First-principles data

## In2TlCsBr4 (P2/m)
PET-OMat-S (machine-learned potential) results
ΔHf: -1.11 eV atom⁻¹

## AuAlO2 (Pna21)
HSE results
remark: without LO-TO splitting
top zone-centre optical mode: 834 cm-1

## TaMg2N3 (C2/c)
PET-OMAD-S (machine-learned potential) results
Voigt–Reuss–Hill shear modulus: 71.43 GPa
E_Hill: 185.1 GPa
Hill-averaged Poisson ratio: 0.296
longitudinal wave velocity of the polycrystalline aggregate: 6.327 km s⁻¹
polycrystalline transverse sound velocity: 3.408 km s⁻¹
Debye temperature (elastic): 491.8 K

## LaLuNb2O8 (Cm), +1% biaxial strain in the (001) plane
r²SCAN+rVV10 results
theoretical energy band gap: 3.18 eV